Simulation summary

Within r2SCAN, orthorhombic MoNiB2 (Pnma) is found to have a mean atomic volume of 9.2 A^3/atom. Within r2SCAN, hexagonal V3Re2Ge (P63/mmc) is found to have a formation energy per atom of -0.15 eV atom⁻¹.